Compound, Symmetry, Case, Method, Theoretical band gap [eV]
trigonal In2GaAlN4, No. 156, "20% unlike-species pairs, P3m1 ordering", PBEsol, 0.41
aktashite (Cu6Hg3As4S12), -, uniaxial strain ε = +0.5% along [0001], PBEsol, 0.20